Simulation summary

Q: What does PET-MAD-S 1.6 (machine-learned potential) give for ordered Sr0.5Ca0.5I2 [Cmmm]?
A: The formation energy is -2.0 eV per atom.

Task: estimate the r2SCAN+D3(BJ)-ATM result for SrZn2F6 [C2/m] (remark: doubtful: it includes the strain energy of another functional's geometry).
Answer: formation energy -3.1 eV per atom

Task: estimate the LDA result for Pd7PtB4 [Cm] (remark: doubtful: it includes the strain energy of another functional's geometry).
Answer: formation energy -0.3 eV per atom

Task: estimate the GGA-PBEsol result for Hg3S2Te [R3m].
Answer: formation energy -0.1 eV per atom